First-principles data

LaSiGeTaO₈ (I4̄m2, no. 119) was studied in MACE-MPA-0+D3(BJ) (machine-learned potential), where its volume equals 12.3 A^3/atom.